With SCAN+rVV10, we obtain for Lu4Se5S (space group P-1) (remark: doubtful: the cell isn't fully relaxed) a ΔE$_f$ of -2.04 eV per atom.
Calculations on ZrNbZn6 (space group P4/mmm) with PBEsol yield a ΔE$_f$ of -0.22 eV per atom.
Calculations on Cs$_4$H$_3$Br (space group Pmmm) with LDA yield a ΔE$_f$ of -0.69 eV per atom.
Calculations on RbBiSe$_2$ (space group R$\bar{3}$m) with PET-OMat-S (machine-learned potential) yield a ΔE$_f$ of -0.77 eV per atom.
With HSE06, we obtain for NiAl2 (space group Immm) a ΔE$_f$ of -0.45 eV per atom.
Calculations on MnFeCoSi (space group F-43m) with PBEsol yield a ΔE$_f$ of -0.44 eV per atom.
Calculations on HgI2Cl (space group P1) with PET-MAD-S 1.6+D3(BJ) (machine-learned potential) yield a ΔE$_f$ of -0.60 eV per atom.
Calculations on Ag$_4$SSe (space group P4mm) with RPA@r2SCAN yield a ΔE$_f$ of -0.07 eV per atom.